Compound & Symmetry & Case & Method & Remark & Result \\
\hline
Si0.5Ge0.5 biaxially strained to match the underlying Si(001) substrate & - & Ge atom (bonded to 3 Si at 2.41 to 2.46 Å; 3.5 Å from the defect's centre; 0.5 Å into the Si0.5Ge0.5 from the interface) at a Si vacancy (charge -2; 2.0 Å into the Si from the interface) in a stack & HSE06 & one small model of the interface & Ge IAO charge (ground state) -0.23 e \\
cadmium(II) telluride & - & titanium dopant on a cadmium site (Ti_Cd) & DD-RSH-CAM & this method missed its lab check & highest stable charge state 1 e; lowest stable net charge 0.00 e \\
heavily Sn-doped Si3Ge (P-4m2) with 1.04% substitution on the Si sublattice (3.8×10²⁰ cm⁻³) & - & ordered alloy, periodic array of neutral dopants, site beside 2 Si and 2 Ge, at the undoped r2SCAN lattice, site symmetry mm2, no spin-orbit coupling & LAK on r2SCAN geometries & not checked against measurements; another form is close in energy, and other methods may prefer it & number of free carriers per dopant atom in the host bands 0.00 \\
pristine rhodium (111) substrate & - & surface Rh atom (bonded to 9 Rh, and to C of the adsorbate; 0.1 Å above the adsorbate-free surface's top heavy atom; one of 2 alike) beside the adsorbed product of the step Cu(acac)2 → Cu(acac)* + acac*, coverage 1.01 per nm² & RPBE ΔSCF on r2SCAN+rVV10 geometries & its lab check passed, but had no case like this; the product may have lower forms & Rh 3d5/2 binding energy (referenced to the Fermi level, calibrated to one measured line) 306.96 eV; XPS chemical shift of Rh 3d5/2 from the substrate component -0.26 eV \\
rhenium & P63/mmc & self-supporting film (orientation (0001), thickness 0.89 nm), 4 atomic layers & PBEsol on rescaled r2SCAN geometries & - & density of states at the Fermi level 0.615 states/(eV atom) \\
zircon-type ZrSiO4 & - & defect pair of a missing oxygen atom and an aluminum dopant on a silicon site (V_O–Al_Si), charge 0, spin 1/2, about Cs symmetry, nucleus: Zr with 7 O at 2.09 to 2.23 Å, 3.07 Å from the atom with the most spin & PBEsol on HSE06 geometries & - & e²qQ/h (⁹¹Zr) -36.1 MHz; net spin within the atom's Voronoi cell 0.118 electrons \\
amorphous Si52N56H16 (a model of Si-rich SiN:H at 13 at.% H concentration) & - & one H2 molecule, at one cell's bottleneck, centred 1.35 Å from the nearest atom of the undisturbed glass, closest contact H to H 1.55 Å & rev-vdW-DF2 on r2SCAN+rVV10 geometries & not checked against measurements; the glass is a bond-switching model; what the saddle joins is unconfirmed; a lower path may be missing; the top is approximate, as no saddle converged & activation energy of permeability (peak of the lowest-barrier path across the glass, gas-phase reference) 2.07 eV; overall diffusion barrier along the optimal minimum-energy path (MEP) through the glass, referenced to the lowest-energy site 2.16 eV \\
BiSbTe3 & P2/m & bromine dopant on a tellurium site (Br_Te), an ordered alloy, on the 1e site with 2 Sb + 4 Bi neighbours at a mean 3.23 Å, in the growth that favours it most, with chemical potentials relative to the elements of -1.08 eV for Br and -0.22 eV for Te & r2SCAN+rVV10 with HSE06 band edges + a hydrogenic model with r2SCAN's band mass & an unsure finite-size correction; not checked against measurements & formation energy E_f of the defect with charge 0 for a Fermi level at the top of the valence band 0.61 eV \\
4H-carborundum & - & defect pair of hydrogen in an interstitial position and an arsenic dopant on a silicon site (H_i–As_Si), on the hexagonal site of Si, net spin 0 μB at charge +2 and 1 μB at charge +1, in a metastable form at charge +1 & HISS & one charge is never the lowest (negative U); the pair isn't bound at some charges & mass-weighted lattice relaxation ΔQ between the +2 and +1 charge states 1.70 amu^½ Å; maximum atomic displacement between charge states +2 and +1 1.10 Å \\
zinc telluride & - & chlorine dopant on a tellurium site (Cl_Te), charge +1, C3v symmetry & r2SCAN & - & mean Cl–Zn distance over 3 neighbors of the defect Cl atom in a 64-site cell with one k-point 2.601 Å; total spin magnetic moment 0 μ_B \\
amorphous oxide with a metal composition of In:Ga:Zn = 3:1:2 & - & Zn atom (bonded to 4 O; 2.20 Å from the defect) at an O vacancy (charge +2; the missing O was bonded to 1 In, 2 Ga and 1 Zn; nearest metals Zn at 2.2 Å, Ga at 2.3 Å, Ga at 2.4 Å, In at 2.5 Å and Zn at 3.4 Å) & HSE06 on r2SCAN geometries & such values missed their lab check; a learned potential made the glass & ⁶⁷Zn quadrupole coupling C_Q (eQV_zz/h) 35.5 MHz \\
low-cristobalite SiO2 (101) facet terminated by single silanols at 4.9/nm² & - & F atom (in HF, which has no bond to the surface; bonded to H; accepting 2 H bonds from O, donating an H bond to O) of reacted atomic F (turned into HF (with H from the slab, with no bond to the surface)), coverage 0.61 per nm² & PBEsol ΔSCF on r2SCAN+rVV10 geometries & not checked against measurements; other products may be lower; less sure, as electrons probably drifted into a level that the hole pulls down & F 1s BE shift (reference: F attached to H in HF vapor) -2.29 eV \\
trifluoroacetylacetone (enol) adsorbed on bare monoclinic ZrO2(-111) & - & coverage 0.75 per nm², reacted: split into C5H4O2F3 (on Zr) and H (on O), 1 O-H bond opened & RPBE-D3//r2SCAN+rVV10 & not checked against measurements; other products may be lower & adsorption energy with surface reaction, referenced to the gas-phase molecule (exothermic negative) -2.07 eV \\
bare Au(111) & - & Si atom (in ClH2Si; bonded to 2 H and Cl, and to Au of the surface) of the adsorbed product of the step SiH2Cl2 → SiH2Cl* + Cl*, coverage 0.86 per nm² & r2SCAN on r2SCAN+rVV10 geometries & the real surface's full reconstruction is left out; the product may have lower forms & net Bader charge of the silicon atom in the ground state 2.44 e; net Bader charge of the core-ionized silicon atom, core-hole charge included 1.40 e; Bader electrons gained by the adsorbate upon core-hole creation (overestimates the charge transfer) 1.12 \\
reaction of WCl2F3 with HF to form WClF4 and HCl in the gas phase & - & - & CCSD(T)//ωB97X-D3(BJ) & the same calculation in ωB97M-V missed its lab check on activation energies; the saddle lies below the separated products; strong spin-orbit coupling is left out; its basis overbinds saddles with such heavy atoms, so the barrier is probably too low & ΔH‡ (298 K, doublet path, vs. separated reactants) -15.5 kJ mol⁻¹ \\
individual Cl atom on a defect-free, free-standing trigonal prismatic (1H) MoS2 monolayer & - & - & HSE06-D3(BJ) on r2SCAN+rVV10 geometries & r2SCAN+rVV10 missed the one such barrier measured; bonds of the sheet break open; new bonds form within the sheet; partly strain, at r2SCAN+rVV10's lattice constant & energy of the penetration transition state with respect to the isolated atom 6.79 eV; through-sheet TS energy relative to ½ Cl2 8.10 eV \\
Al(CH3)2 adsorbed on the N(CH3)2-precovered Al-terminated Al3Ta(110) surface (3.6 N(CH3)2/nm²) & - & 1.4 nm² cell & rev-vdW-DF2 & the layer rearranges into a higher form than its reference, and a lower one may exist & shortest adsorbate-surface Al-Al bond length 2.66 Å; shortest Al–Ta bond length between adsorbate and surface 2.85 Å; shortest C–Al bond length between adsorbate and surface 2.32 Å; maximum Al-C bond length within the adsorbate 2.13 Å; maximum C-H bond length within the adsorbate 1.11 Å \\
β-Ga2O3 & C2/m & In on Ga's site next to S on O's site, charge +1, spin 1/2, on the O site with 3 Ga at a mean 1.91 Å and the Ga site with 6 O at a mean 2.00 Å, about C1 symmetry, nucleus: Ga with 4 O at 1.81 to 1.89 Å, 2.88 Å from the atom with the most spin & DD-PBE0 on HSE06 geometries & this charge is never the stable one; the isotropic part lacks core polarization & Fermi contact term for ⁶⁹Ga -41.2 MHz; ⁶⁹Ga anisotropic hyperfine parameter b (A∥ = a + 2b) -1.19 MHz \\
SrO-terminated tetragonal SrTiO3(001), initially bare, with 0.8 O per nm² each replaced by 2 Br & - & 1.21 nm² cell & RPBE//r2SCAN+rVV10 & - & vacuum-level shift ΔE_vac from the unmodified surface, with the slab-interior potential as reference 1.81 eV \\
wurtzite GaN & P63mc & Si on Ga's site next to a vacancy of Ga, net spin 1 μB at charge +1 and 2 μB at charge 0 & DD-r2SCAN & the spin is unsure; may be a broken-symmetry spin state & mass-weighted lattice relaxation ΔQ between the +1 and 0 charge states 1.83 amu^½ Å; maximum atomic displacement between charge states +1 and 0 0.16 Å \\
the reaction H2O* + I* → HI* + OH* on Mo(110) precovered with 6.2 I per nm² & - & 1.12 nm² cell & rev-vdW-DF2 & not checked against measurements & ΔE_rxn (species adsorbed separately) 1.01 eV \\
ScAl & Pm-3m & La migration by the vacancy mechanism, on Sc's site, paired with a vacancy of Sc, rich limits set by the pure elements or spontaneous vacancies, ignoring other compounds & RPBE on r2SCAN geometries & the same calculation in r2SCAN missed its lab check; the whole cell distorts, so it may depend on the cell's size; may not be converged with the cell's size; an upper bound; diffusion in real samples may be far faster & Sc-rich activation energy for diffusion via equilibrium vacancies 2.43 eV; Al-rich activation energy for diffusion via equilibrium vacancies 1.56 eV \\
Ge(111):H, one H on each top Ge atom, after substituting Br for 4.8 H per nm² & - & removal of one surface atom as GeBr(g), 1.25 nm² cell & rev-vdW-DF2//r2SCAN+rVV10 & not checked against measurements; an upper bound & ΔE_rem (minimum over sites found, any ligands supplied by the surface) 3.98 eV \\
V_Ga near the interface of Al2O3 with the As-terminated (001) face of In0.5Ga0.5As & - & 8.4 Å into the In0.5Ga0.5As from interface 2, the lower As-terminated (001) face of In0.5Ga0.5As against Al2O3, at a site bonded to 4 As & r2SCAN & one site in one model; the defect moves or rebonds away from this site; the same calculation in HSE06 missed its lab check & effective correlation energy U (negative for negative-U behavior), charge state -1 -0.19 eV \\
individual S atom on the (0001) surface of Hf & - & - & RPBE & the same calculation in r2SCAN+rVV10 missed its lab check on barriers; the program warned about an electronic state; the slab's magnetism may be an artefact & hopping diffusion barrier E_hop along the lowest-barrier direction 0.282 eV \\
excess chlorine atom in a-W4N & - & in one cell, at the most stable site, with nearby atoms W 2.39, W 2.43, W 2.53, W 2.54, W 2.55, W 2.61, W 2.95 Å away, without zero-point energy & r2SCAN & not checked against measurements; a most stable site has a host atom moved to another place, and a lower one may have been missed; a learned potential made the glass & dissolution energy per atom from gaseous Cl2 at the most stable site 0.91 eV \\
3C-SiC (F-43m) with O on 3.12% of the Si sites (1.5×10²¹ cm⁻³) & - & periodic array of neutral dopants, at the undoped r2SCAN lattice, site symmetry mm2, no spin-orbit coupling & r2SCAN & not checked against measurements; other states lie between the host-like edges & calculated doping-induced change in the separation of the host-like conduction and valence band edges 0.192 eV \\
vapor-phase conversion of SiH2I2 and GeH3 into SiH2I and GeH3I by an abstraction mechanism & - & - & ωB97M-V//ωB97X-D3(BJ) & this method missed its lab check on activation energies & ΔH‡ (298 K, doublet path, vs. separated reactants) 30.9 kJ mol⁻¹ \\
hafnium(IV) oxide & Pca21 & defect pair of interstitial oxygen and hydrogen in an interstitial position (O_i–H_i), charge -1, at a 3-fold site of O, C1 symmetry, local vibrational mode: the 2nd highest of 3, a bend or wag of H across its bond to O & r2SCAN & - & isotopic shift in harmonic frequency when the defect's ¹⁶O is replaced by ¹⁸O -2.8 cm-1 \\
CHCNH2 adsorbed on Co/Si-terminated CoSi2(110) & - & - & rev-vdW-DF2 & - & ΔZPE of adsorption 0.11 eV; Bader charge on the adsorbate (net) -1.31 e; ΔΦ (after minus before adsorption) at one adsorbate per 1.21 nm² -0.62 eV; highest harmonic wavenumber of the adsorbate 3524 cm-1 \\
gas-phase dissociative ionization e⁻ + MoCl(NCMe)2 → MoCl(NCMe) + MeCN⁺ + 2 e⁻ & - & NCMe: acetonitrile & r2SCAN-D4//ωB97X-D3(BJ) & not checked against measurements; a ground state's spin is unsure & thermodynamic threshold (T = 0 K) 13.81 eV \\
gaseous [InBr3]2 & - & name: indium tribromide dimer & G0W0@ωB97X-D3(BJ)//ωB97X-D3(BJ) & not checked against measurements & ionisation energy of occupied level 8, counted from the highest, degenerate levels grouped 13.2 eV; ionisation energy of occupied level 9, counted from the highest, degenerate levels grouped 15.4 eV; ionisation energy of occupied level 10, counted from the highest, degenerate levels grouped 23.8 eV; ionisation energy of occupied level 11, counted from the highest, degenerate levels grouped 23.8 eV; ionisation energy of occupied level 12, counted from the highest, degenerate levels grouped 24.6 eV; ionisation energy of occupied level 13, counted from the highest, degenerate levels grouped 25.7 eV \\